DFT (PBE) run on RhCo3 (space group Cmmm), (010) biaxial strain, ε = -0.8% finished: density of states within about 0.2 eV of the Fermi energy = 1.327 states/eV per atom, spin polarisation of the electronic states near the Fermi level = -58.14 %, highest spin magnetic moment among all atomic sites = 1.847 μ_B, strain energy = 1.461 meV per atom, average in-plane stress (tensile positive) = -2.203 GPa
DFT (LDA) run on In2Al2S3Se (space group Pm), (010) biaxial strain, ε = -0.75% finished: orientationally averaged effective hole mass (harmonic average) = 0.495 m_0